compound  space group  system  theory  remark  result
4H-silicon carbide  -  Sbᵢ center, at the lowest point of the migration energy curve  HSE06 hybrid DFT  a rival form or path lies close; not checked against measurements  algebraically smallest eigenvalue of P_ij, the elastic dipole tensor, in the +3 charge state with E_F at the valence-band edge (positive if the crystal expands) 27.6 eV; intermediate principal component of the defect elastic dipole in charge state +3, Fermi energy at the valence-band maximum, positive for a defect that expands the host 30.6 eV; most positive principal value of the elastic dipole tensor for charge state +3, Fermi level pinned at the VBM (positive for an expansive defect) 30.9 eV
ordered Hf₀.₅Zr₀.₅O₂  Pc  Si_Hf–C_O, atomically ordered alloy, global-minimum geometry for each charge state q  r2SCAN meta-GGA  not checked against measurements  algebraically smallest eigenvalue of P_ij, the elastic dipole tensor, in the +2 charge state with E_F at the valence-band edge (positive if the crystal expands) -11.4 eV; intermediate principal component of the defect elastic dipole in charge state +2, Fermi energy at the valence-band maximum, positive for a defect that expands the host -0.6 eV; most positive principal value of the elastic dipole tensor for charge state +2, Fermi level pinned at the VBM (positive for an expansive defect) 2.8 eV
InGaZnO₄ (IGZO)  P2/m  N_O–Li_Zn, ordered cation distribution, stable (not metastable) configuration for each charge state  HSE06 hybrid DFT  the supercell may bias an open shell's anisotropy; not checked against measurements  algebraically smallest eigenvalue of P_ij, the elastic dipole tensor, in the +3 charge state with E_F at the valence-band edge (positive if the crystal expands) 7.8 eV; intermediate principal component of the defect elastic dipole in charge state +3, Fermi energy at the valence-band maximum, positive for a defect that expands the host 12.5 eV; most positive principal value of the elastic dipole tensor for charge state +3, Fermi level pinned at the VBM (positive for an expansive defect) 21.7 eV
wurtzite gallium nitride  -  Hᵢ–Al_Ga, lowest-energy configuration for each charge state  HSE06 hybrid DFT  not checked against measurements  algebraically smallest eigenvalue of P_ij, the elastic dipole tensor, in the +1 charge state with E_F at the valence-band edge (positive if the crystal expands) 5.5 eV; intermediate principal component of the defect elastic dipole in charge state +1, Fermi energy at the valence-band maximum, positive for a defect that expands the host 5.6 eV; most positive principal value of the elastic dipole tensor for charge state +1, Fermi level pinned at the VBM (positive for an expansive defect) 7.7 eV
zinc-blende gallium arsenide  -  Hᵢ center, lowest-energy configuration for each charge state  DD-r2SCAN  -  algebraically smallest eigenvalue of P_ij, the elastic dipole tensor, in the -1 charge state with E_F at the valence-band edge (positive if the crystal expands) 0.7 eV; intermediate principal component of the defect elastic dipole in charge state -1, Fermi energy at the valence-band maximum, positive for a defect that expands the host 1.9 eV; most positive principal value of the elastic dipole tensor for charge state -1, Fermi level pinned at the VBM (positive for an expansive defect) 1.9 eV
low quartz (silica)  -  F_O–As_Si, lowest-energy configuration for each charge state  r2SCAN meta-GGA  the pair may not be bound; not checked against measurements  algebraically smallest eigenvalue of P_ij, the elastic dipole tensor, in the +2 charge state with E_F at the valence-band edge (positive if the crystal expands) -8.5 eV; intermediate principal component of the defect elastic dipole in charge state +2, Fermi energy at the valence-band maximum, positive for a defect that expands the host -1.6 eV; most positive principal value of the elastic dipole tensor for charge state +2, Fermi level pinned at the VBM (positive for an expansive defect) 1.3 eV
wurtzite AlN  P63mc  Al on N's site, in its lowest form at each charge  HSE06 hybrid DFT  not checked against measurements  lowest principal value of the force dipole tensor at defect charge q = 0 (positive when it dilates the crystal) 24.0 eV; P_2 (q = 0), elastic dipole tensor eigenvalue with P_1 ≤ P_2 ≤ P_3 (positive for expansion) 24.0 eV; highest principal component of the elastic dipole tensor, P_max (charge state 0, positive for expansion of the host) 30.9 eV
cubic aluminum arsenide  -  Hᵢ–V_As, lowest-energy configuration for each charge state  DD-r2SCAN  not checked against measurements  algebraically smallest eigenvalue of P_ij, the elastic dipole tensor, in the -1 charge state with E_F at the valence-band edge (positive if the crystal expands) -20.1 eV; intermediate principal component of the defect elastic dipole in charge state -1, Fermi energy at the valence-band maximum, positive for a defect that expands the host -6.0 eV; most positive principal value of the elastic dipole tensor for charge state -1, Fermi level pinned at the VBM (positive for an expansive defect) 0.7 eV
cubic boron arsenide  F-43m  Hᵢ–V_As, lowest-energy configuration for each charge state  DD-r2SCAN  not checked against measurements  algebraically smallest eigenvalue of P_ij, the elastic dipole tensor, in the +1 charge state with E_F at the valence-band edge (positive if the crystal expands) 1.7 eV; intermediate principal component of the defect elastic dipole in charge state +1, Fermi energy at the valence-band maximum, positive for a defect that expands the host 1.7 eV; most positive principal value of the elastic dipole tensor for charge state +1, Fermi level pinned at the VBM (positive for an expansive defect) 5.3 eV
monoclinic hafnia  P2₁/c  Hᵢ–V_Hf, lowest-energy configuration for each charge state  DD-r2SCAN  not checked against measurements  algebraically smallest eigenvalue of P_ij, the elastic dipole tensor, in the -3 charge state with E_F at the valence-band edge (positive if the crystal expands) 2.3 eV; intermediate principal component of the defect elastic dipole in charge state -3, Fermi energy at the valence-band maximum, positive for a defect that expands the host 6.0 eV; most positive principal value of the elastic dipole tensor for charge state -3, Fermi level pinned at the VBM (positive for an expansive defect) 18.0 eV
alpha-titanium  P6₃/mmc  V_Ti–Zn_Ti, at the lowest point of the migration energy curve  DFT (PBEsol)  a rival form or path lies close; this method missed its lab check  minimum principal component of the elastic dipole tensor (positive = expansive) -9.2 eV; P_2, elastic dipole tensor eigenvalue with P_1 ≤ P_2 ≤ P_3 (positive for expansion) -7.6 eV; largest principal value of the elastic dipole tensor (positive for lattice expansion) -6.0 eV
alpha-germanium  -  Inᵢ center, at the lowest point of the migration energy curve  HSE06 hybrid DFT  a rival form or path lies close; the same calculation in r2SCAN missed its lab check  algebraically smallest eigenvalue of P_ij, the elastic dipole tensor, in the +1 charge state with E_F at the valence-band edge (positive if the crystal expands) 11.5 eV; intermediate principal component of the defect elastic dipole in charge state +1, Fermi energy at the valence-band maximum, positive for a defect that expands the host 11.5 eV; most positive principal value of the elastic dipole tensor for charge state +1, Fermi level pinned at the VBM (positive for an expansive defect) 17.8 eV